## Ni₂PtCoFe₂ (P4mm, no. 99), -0.8% (110) biaxial strain
PBEsol+SOC results
computed band gap: 0.00 eV

## Ti2MoNi (Fm-3m)
DFT-LDA results
electronic DOS in a window of about ±0.2 eV centered on the Fermi energy: 0.536 states/eV per atom
mean magnitude of the group velocity on the Fermi surface: 3.540 10⁵ m/s

## MnSr₂O₂Cl₂ (I4/mmm, no. 139), -0.8% [001] uniaxial strain
HSE06 hybrid DFT results
cell volume per atom: 18.7 Å^3/atom

## GaAu₂Mn (Fm3̄m, no. 225), +2.4% [110] uniaxial strain
DFT (PBEsol) results
magnetic moment per atom: 0.97 μB per atom